First-principles data

Within r²SCAN+rVV10, LaY6Te8 (lanthanum yttrium telluride) in No. 225 is found to have a states at the Fermi level of 0.38 per eV per atom.

Within r²SCAN+U, CuCoCrF6 (copper cobalt chromium fluoride) in No. 163 is found to have an elastic constant (C11) of 131 GPa, an elastic constant (C12) of 81.5 GPa, an elastic constant (C13) of 54.0 GPa, an elastic constant (C33) of 69.8 GPa, an elastic constant (C44) of 10.8 GPa and an elastic constant (C15) of -3.6 GPa.